crystal  symmetry  system  theory  initial modulus of elasticity [GPa]
cubic CoSi2 (cobalt disilicide)  Fm-3m  fluorite structure, uniaxial tension along [211], all other stress components relaxed  r²SCAN  218
orthorhombic PdSi (palladium monosilicide)  Pnma  MnP-type, b < a < c, uniaxial tension along [001], all other stress components relaxed  r²SCAN  138
cubic GaSb (gallium antimonide)  F-43m  tensile loading in the [100] direction, uniaxial stress state  r²SCAN  64
tetragonal TaAl3 (tantalum trialuminide)  I4/mmm  D0₂₂ structure, compressive loading in the [001] direction, remaining stresses relaxed  r²SCAN  284
hexagonal TaSi2 (tantalum disilicide)  P6_222  C40 phase, under uniaxial tensile stress along [2-1-10]  r²SCAN  356